Mg3P2 in Pn-3m, cubic, under biaxial strain of +0.75% in the (111) plane by DFT-PBEsol => theoretical bandgap 0.9 eV; vs expt.: unstrained Mg3P2 (Ia-3): band gap 1.6 eV (approximate value)